{"formula": "MgV2Ir3Sb3", "sg": "Imm2", "xc": "DFT (r2SCAN)", "net spin moment [μB/atom]": 0.0}
{"formula": "NaIn3S5", "sg": "Pbam", "xc": "DFT (r2SCAN)", "net spin moment [μB/atom]": 0.0}
{"formula": "CdBe3Te4", "sg": "I-42m", "xc": "hybrid DFT (HSE06)", "net spin moment [μB/atom]": 0.0}
{"formula": "CsNbO2F2", "sg": "Amm2", "xc": "DFT (r2SCAN)", "net spin moment [μB/atom]": 0.0}
{"formula": "rock-salt InSb", "sg": "Fm-3m", "xc": "r²SCAN+rVV10", "net spin moment [μB/atom]": 0.0}
{"formula": "HgAlSbTe", "sg": "R3m", "xc": "r²SCAN+rVV10", "net spin moment [μB/atom]": 0.0}
{"formula": "PtHf5Zr6S24", "sg": "P-31m", "xc": "HSE06+D3", "net spin moment [μB/atom]": 0.0}
{"formula": "Co2NiInSn2", "sg": "Cmmm", "xc": "DFT (r2SCAN)", "net spin moment [μB/atom]": 0.0}
{"formula": "K6Ca4Mn10Sn3Sb7", "sg": "P4mm", "xc": "DFT (r2SCAN)", "net spin moment [μB/atom]": 0.0}
{"formula": "PbSi2O6", "sg": "P-31m", "xc": "r²SCAN+rVV10", "net spin moment [μB/atom]": 0.0}
{"formula": "(OF2)(SF6)", "sg": "Cc", "xc": "r²SCAN+rVV10", "net spin moment [μB/atom]": 0.0}
{"formula": "Rb2Hg6S7", "sg": "P42nm", "xc": "r²SCAN+rVV10", "net spin moment [μB/atom]": 0.0}
{"formula": "ScSi3C3", "sg": "C2/m", "xc": "DFT (r2SCAN)", "net spin moment [μB/atom]": 0.0}
{"formula": "Cu7S3Cl4", "sg": "I-4m2", "xc": "DFT (r2SCAN)", "net spin moment [μB/atom]": 0.0}
{"formula": "TlIn2S4", "sg": "Fd-3m", "xc": "DFT (r2SCAN)", "net spin moment [μB/atom]": 0.0}
{"formula": "full-Heusler Co2FeSi", "xc": "DFT (r2SCAN)", "net spin moment [μB/atom]": 1.5, "observed": "saturation moment per atom = 1.5 μB (L2_1, ordered bulk samples)"}
{"formula": "Be7O6S", "sg": "R3", "xc": "DFT (r2SCAN)", "net spin moment [μB/atom]": 0.0}
{"formula": "Li2VTe2", "sg": "R-3m", "xc": "HSE06+D3", "net spin moment [μB/atom]": 0.0}
{"formula": "Ti3Nb2C3N2", "sg": "R3m", "xc": "DFT (r2SCAN)", "net spin moment [μB/atom]": 0.0}
{"formula": "CsBi(CO3)2", "sg": "P21", "xc": "r²SCAN+rVV10", "net spin moment [μB/atom]": 0.0}
{"formula": "Nb2PdTe6", "sg": "P-31m", "xc": "r²SCAN+rVV10", "remark": "the magnetic order is undecided", "net spin moment [μB/atom]": 0.1}
{"formula": "LaB3O6 (lanthanum metaborate)", "sg": "Cc", "xc": "hybrid DFT (HSE06)", "net spin moment [μB/atom]": 0.0}
{"formula": "LiMgSc6Zr4N12", "sg": "Fmm2", "xc": "DFT (r2SCAN)", "net spin moment [μB/atom]": 0.0}
{"formula": "AuAlTe2", "sg": "I-42d", "xc": "DFT (r2SCAN)", "net spin moment [μB/atom]": 0.0}
{"formula": "LiScIrP", "sg": "F-43m", "xc": "DFT (r2SCAN)", "net spin moment [μB/atom]": 0.0}
{"formula": "Wadsley–Roth Nb12WO33", "xc": "hybrid DFT (HSE06)", "net spin moment [μB/atom]": 0.0}
{"formula": "Si2(CN2)N2", "sg": "Cmc21", "xc": "DFT (r2SCAN)", "net spin moment [μB/atom]": 0.0}
{"formula": "CsTi6Ge6Te6", "sg": "Fmmm", "xc": "DFT (r2SCAN)", "net spin moment [μB/atom]": 0.0}
{"formula": "LaBiO4", "sg": "Cmc21", "xc": "DFT (r2SCAN)", "net spin moment [μB/atom]": 0.0}
{"formula": "TiVSi4", "sg": "F222", "xc": "DFT (PBEsol)", "net spin moment [μB/atom]": 0.0}
{"formula": "In2Ta4MoSe10", "sg": "P-3m1", "xc": "rev-vdW-DF2", "net spin moment [μB/atom]": 0.0}
{"formula": "Cs3AgZnGaSb3", "sg": "Pmn21", "xc": "HSE06+D3", "net spin moment [μB/atom]": 0.0}